Computed values

| crystal | case | theory | remark | d$_{min}$(H_ads···Cl_surf), nonbonded [Å] | maximum adsorption-induced Hf–C bond length change [Å] | maximum adsorption-induced Hf–N bond length change [Å] |
|---|---|---|---|---|---|---|
| HfCp(NMe2)3 adsorbed on Si(100)-(2×1), with one Cl on each dimer atom | coverage 0.85 per nm², intact | r2SCAN+rVV10 | the gap nearly closes, so it's sensitive to the cell and method | 2.78 | -0.028 | 0.011 |